Calculated properties

RPBE gives V2AgO4 in I41/amd (no spin) (remark: doubtful: it includes the strain energy of another functional's geometry) an energy relative to the ferromagnetic start of 333.3 meV per V atom.